With HSE06 on r2SCAN geometries, we obtain for an In atom (bonded to 5 O; 2.64 Å from the defect) at interstitial H (charge -1; as a hydroxyl; nearest metals Zn at 2.4 Å, In at 2.5 Å, In at 2.5 Å, In at 2.6 Å and Ga at 2.9 Å) in low-density amorphous structure of InGaZnO4 at 5.53 grams per cubic centimetre (remark: such values missed their lab check, which had only other elements; a learned potential made the glass; it may ionize in a larger cell; metals trap two of the electrons, and in HSE06 such forms are almost never as stable as charge +1) a quadrupole coupling C_Q of ¹¹⁵In of 361 MHz.
Calculations on an In atom (bonded to 6 O; 2.69 Å from the defect) at interstitial H (charge +1; as a hydroxyl; nearest metals Ga at 2.5 Å, Ga at 2.6 Å, In at 2.7 Å, In at 2.8 Å and In at 2.9 Å) in non-crystalline In-Ga oxide of metal composition In:Ga = 2:1 with r2SCAN (remark: such values missed their lab check, which had only other elements; a learned potential made the glass) yield a quadrupole coupling C_Q of ¹¹⁵In of 271 MHz and a field-gradient asymmetry η of 0.47.
With LAK on r2SCAN geometries, we obtain for an In atom (bonded to 6 O; 3.25 Å from the defect) at interstitial H (charge -1; as a hydroxyl; nearest metals Ga at 2.4 Å, In at 2.5 Å, Ga at 3.0 Å, In at 3.3 Å and Ga at 3.3 Å) in amorphous oxide with a metal composition of In:Ga:Zn = 1:2:1 (remark: such values missed their lab check, which had only other elements; a learned potential made the glass; metals trap two of the electrons, and in HSE06 such forms are almost never as stable as charge +1; includes a lasting rearrangement of the glass) a quadrupole coupling C_Q of ¹¹⁵In of -80 MHz.
Calculations on an In atom (bonded to 7 O; to 6 O without the defect; 3.48 Å from the defect) at an O vacancy holding one H (charge -1; as H on metal; the missing O was bonded to 1 In and 2 Zn; nearest metals Zn at 1.9 Å, Zn at 2.2 Å, In at 2.4 Å, In at 2.8 Å and Zn at 3.1 Å) in amorphous oxide with a metal composition of In:Ga:Zn = 2:1:3 with LAK on r2SCAN geometries (remark: such values missed their lab check, which had only other elements; a learned potential made the glass; it may ionize in a larger cell; metals trap two of the electrons, and in HSE06 such forms are almost never as stable as charge +1) yield a quadrupole coupling C_Q of ¹¹⁵In of 196 MHz.
With r2SCAN, we obtain for an In atom (bonded to 5 O; 3.60 Å from the defect) at interstitial H (charge +1; as a hydroxyl; nearest metals Zn at 2.4 Å, In at 2.8 Å, Zn at 2.8 Å, Zn at 2.8 Å and In at 2.9 Å) in amorphous In-Zn oxide (In:Zn = 1:5) (remark: such values missed their lab check, which had only other elements; a learned potential made the glass; includes a lasting rearrangement of the glass) a quadrupole coupling C_Q of ¹¹⁵In of -171 MHz and a field-gradient asymmetry η of 0.20.
Calculations on an In atom (bonded to 4 O and 1 H; to 5 O without the defect; 1.99 Å from the defect) at interstitial H (charge -1; as H on metal; nearest metals In at 1.9 Å, In at 2.0 Å, In at 2.7 Å, Zn at 2.9 Å and In at 3.2 Å) in amorphous oxide with a metal composition of In:Ga:Zn = 3:1:1 with r2SCAN (remark: such values missed their lab check, which had only other elements; a learned potential made the glass; usually not the lowest form at this charge; includes a lasting rearrangement of the glass; the sign means little, as η is near 1) yield a quadrupole coupling C_Q of ¹¹⁵In of -217 MHz and a field-gradient asymmetry η of 0.95.
Calculations on an In atom (bonded to 6 O; 3.81 Å from the defect) at an O vacancy (charge +2; the missing O was bonded to 3 In and 1 Ga; nearest metals In at 2.4 Å, In at 2.4 Å, In at 2.7 Å, Ga at 3.0 Å and Ga at 3.5 Å) in non-crystalline In-Ga oxide of metal composition In:Ga = 3:1 with r2SCAN (remark: such values missed their lab check, which had only other elements; a learned potential made the glass; includes a lasting rearrangement of the glass; the sign means little, as η is near 1) yield a quadrupole coupling C_Q of ¹¹⁵In of 149 MHz and a field-gradient asymmetry η of 0.98.
Calculations on an In atom (with a share of the trapped electrons; neighbours O at 2.15, 2.19, 2.30 and 2.46 Å; nearest metal Zn at 2.64 Å; 4.89 Å from the defect) at interstitial H (charge -1; as a hydroxyl; nearest metals Zn at 2.1 Å, In at 2.4 Å, Zn at 2.5 Å, Zn at 2.6 Å and Zn at 2.9 Å) in amorphous oxide with a metal composition of In:Ga:Zn = 5:1:6 with r2SCAN (remark: such values missed their lab check, which had only other elements; a learned potential made the glass; the structure isn't a minimum in HSE06; it may ionize in a larger cell; metals trap two of the electrons, and in HSE06 such forms are almost never as stable as charge +1; includes a lasting rearrangement of the glass) yield a quadrupole coupling C_Q of ¹¹⁵In of -285 MHz and a field-gradient asymmetry η of 0.28.
Calculations on an In atom (with a share of the trapped electrons; neighbours O at 2.15, 2.19 and 2.26 Å; nearest metal In at 2.97 Å; 1.96 Å from the defect) at an O vacancy (charge 0; the missing O was bonded to 3 In and 1 Zn; nearest metals In at 2.0 Å, In at 2.4 Å, Zn at 2.6 Å, In at 2.8 Å and Zn at 3.4 Å) in non-crystalline In-Zn oxide of metal composition In:Zn = 1:1 with r2SCAN (remark: such values missed their lab check, which had only other elements; a learned potential made the glass) yield a quadrupole coupling C_Q of ¹¹⁵In of -301 MHz and a field-gradient asymmetry η of 0.64.
With r2SCAN, we obtain for an In atom (bonded to 5 O; to 6 O without the defect; 2.77 Å from the defect) at an O vacancy holding two H (charge +2; as one H on metal and a hydroxyl; the missing O was bonded to 3 In and 1 Zn; nearest metals In at 2.0 Å, Zn at 2.1 Å, In at 2.3 Å, In at 2.7 Å and Ga at 3.1 Å) in amorphous oxide with a metal composition of In:Ga:Zn = 4:2:3 (remark: such values missed their lab check, which had only other elements; a learned potential made the glass) a quadrupole coupling C_Q of ¹¹⁵In of 218 MHz and a field-gradient asymmetry η of 0.26.
With r2SCAN with semicore states, we obtain for an In atom (bonded to 6 O at 2.08 to 2.36 Å) in amorphous oxide with a metal composition of In:Ga:Zn = 3:1:2 (pristine, quenched model 5) (remark: such values missed their lab check, which had only other elements; a learned potential made the glass) a quadrupole coupling C_Q of ¹¹⁵In of -172 MHz.
Calculations on an In atom (bonded to 5 O at 2.08 to 2.31 Å) in amorphous In-Ga-Zn oxide (In:Ga:Zn = 1:1:2) (defect-free, quenched sample 4) with r2SCAN (remark: such values missed their lab check, which had only other elements; a learned potential made the glass) yield a quadrupole coupling C_Q of ¹¹⁵In of 179 MHz and a field-gradient asymmetry η of 0.83.
With HSE06 on r2SCAN geometries, we obtain for an In atom (bonded to 4 O and 1 H; to 5 O without the defect; 1.93 Å from the defect) at an O vacancy holding one H (charge +1; as H on metal; the missing O was bonded to 4 In; nearest metals In at 1.9 Å, In at 2.2 Å, In at 2.5 Å, Zn at 2.9 Å and In at 2.9 Å) in non-crystalline In-Zn oxide of metal composition In:Zn = 1:2 (remark: such values missed their lab check, which had only other elements; a learned potential made the glass) a quadrupole coupling C_Q of ¹¹⁵In of 294 MHz.
Calculations on an In atom (bonded to 6 O; 2.23 Å from the defect) at an O vacancy (charge +2; the missing O was bonded to 3 In and 1 Ga; nearest metals In at 2.2 Å, In at 2.3 Å, In at 2.4 Å, Ga at 2.4 Å and In at 3.1 Å) in amorphous oxide with a metal composition of In:Ga:Zn = 4:1:1 with r2SCAN (remark: such values missed their lab check, which had only other elements; a learned potential made the glass) yield a quadrupole coupling C_Q of ¹¹⁵In of -224 MHz and a field-gradient asymmetry η of 0.68.
Calculations on an In atom (with a share of the trapped electrons; neighbours O at 2.14, 2.17, 2.20 and 2.32 Å; nearest metal In at 3.04 Å; 5.16 Å from the defect) at interstitial H (charge -1; as a hydroxyl; nearest metals In at 2.4 Å, Ga at 2.5 Å, In at 2.5 Å, In at 2.7 Å and Ga at 3.0 Å) in non-crystalline In-Ga oxide of metal composition In:Ga = 1:1 with r2SCAN (remark: such values missed their lab check, which had only other elements; a learned potential made the glass; metals trap two of the electrons, and in HSE06 such forms are almost never as stable as charge +1; includes a lasting rearrangement of the glass) yield a quadrupole coupling C_Q of ¹¹⁵In of 340 MHz and a field-gradient asymmetry η of 0.16.
Calculations on an In atom (neighbours O at 2.13, 2.19, 2.20 and 2.30 Å; H at 1.77 Å; nearest metal Ga at 2.92 Å; 1.77 Å from the defect) at an O vacancy holding one H (charge -1; as H on metal; the missing O was bonded to 2 In and 1 Zn; nearest metals In at 2.0 Å, Zn at 2.3 Å, In at 2.5 Å, Ga at 2.8 Å and Ga at 3.4 Å) in amorphous oxide with a metal composition of In:Ga:Zn = 3:2:1 with LAK on r2SCAN geometries (remark: such values missed their lab check, which had only other elements; a learned potential made the glass; it may ionize in a larger cell; metals trap two of the electrons, and in HSE06 such forms are almost never as stable as charge +1) yield a quadrupole coupling C_Q of ¹¹⁵In of -314 MHz and a field-gradient asymmetry η of 0.14.